CaMnCl4 [P2/m], free-standing 2D crystal, 1 layer by LDA => computed band gap E_g 2.21 eV
BeHg3Te4 [Amm2], Br incorporated on the Te sublattice (next to 1 Be and 3 Hg), 1 in 16 by BEEF-vdW (remark: doubtful: it includes the strain energy of another functional's geometry) => ΔE_sub -0.67 eV
beta-tungsten monoboride [Cmcm], (100) surface plane, 4.7 Å film by PBEsol => density of electronic states g(E) within roughly 0.2 eV on either side of the Fermi level 0.672 states/eV per atom
ordered Cd0.125Zn0.875O [P3m1], neutral Zn monovacancy (site 6 of 7), 64-atom cell, from the pure elements by LDA (remark: doubtful: it includes the strain energy of another functional's geometry) => formation enthalpy 5.78 eV
Cu4CoSn2S7 [C2] by HSE06 (remark: not the ground state) => atomic volume 20.1 Å^3/atom
Ca5MgS6 [C2/m] by LDA (remark: doubtful: it includes the strain energy of another functional's geometry) => E_f -2.20 eV atom⁻¹
Ni2CuSn4 [R-3m] by r2SCAN => computed band gap E_g 0.00 eV
LiGa23Ge3 [C2] by r2SCAN => density of electronic states g(E) within roughly 0.4 eV on either side of the Fermi level 0.366 states/eV per atom
Pd3AuSn2Sb6 [R-3] by PET-OMAD-S (machine-learned potential) => E_f -0.29 eV atom⁻¹
Ba2SrO3 [Fddd], N incorporated on the O sublattice (site 1 of 2), 1 in 12 by SCAN (remark: doubtful: differences from other cells or methods may come from unequal k-meshes, smearings or other settings) => maximum local spin moment 0.579 μB
Ag4GeSb3Te8 [R-3m], neutral Ge-on-Te antisite defect (next to 3 Ag and 3 Sb), 32-atom cell, from the pure elements by HSE06 (remark: doubtful: it includes the strain energy of another functional's geometry) => formation enthalpy 1.27 eV
Ta2Nb3C2N3 [P3m1], P incorporated on the C sublattice (next to 6 Ta), 1 in 8 by r2SCAN => unit-cell edge length a 3.006 Å, lattice parameter c 14.46 Å, average distance from the dopant site to its 6 nearest neighbors 2.363 Å, relative change in mean atomic volume 2.159 %
RhPdAgIn [F-43m] by PBEsol => E_f -0.26 eV atom⁻¹
BaNbAs [P4/nmm], neutral Ba interstitial, 48-atom cell by r2SCAN => density of electronic states g(E) within roughly 0.4 eV on either side of the Fermi level 0.469 states/eV per atom
HfTiFe2Ir2Ga2 [P-4m2] by HSE06 => atomic volume 13.8 Å^3/atom
Mg2CdZn2O5 [C2], neutral Mg vacancy, 30-atom cell, from the pure elements by PBEsol => formation enthalpy 8.28 eV
YNbIr2Sb2 [Pmn2_1], (010) surface plane, 9.0 Å film by LDA => E_vac − E_VBM 3.33 eV
PbGa2O4 [Fd-3m] by MACE-MPA-0+D3(BJ) (machine-learned potential) => Poisson's ratio from the Hill-averaged bulk and shear moduli 0.465, longitudinal acoustic velocity (polycrystalline average) 4.119 km s⁻¹, transverse acoustic velocity v_T in polycrystalline form 1.055 km s⁻¹, Debye temperature from elastic wave velocities 152.8 K
AuSnBi [F-43m], (110) surface, 4.8 Å film by PBEsol => surface energy σ 0.46 J/m2
anti-CdI2-type Ti2O [P-3m1], Au substituting for Ti, 12.5% Au by r²SCAN+D3(BJ)-ATM => density of electronic states g(E) within roughly 0.4 eV on either side of the Fermi level 0.586 states/eV per atom
Y6Bi3TeSe2 [C2/m] by r2SCAN => computed band gap E_g 0.00 eV
RhZn2Ga [P6_3/mmc], neutral Zn-on-Ga antisite defect, 32-atom cell by PBEsol => density of electronic states g(E) within roughly 0.4 eV on either side of the Fermi level 0.442 states/eV per atom
Ge5SSe3Te [R3m], Ga incorporated on the Ge sublattice (next to 3 S), 1 in 20 by PBEsol => ΔE_sub -0.20 eV
Cu3VS2Te2 [Cmm2] by HSE06 => computed largest spacing between adjacent energy levels near the Fermi level 1.293 eV, computed energy of the lowest unoccupied state relative to the highest occupied state 1.293 eV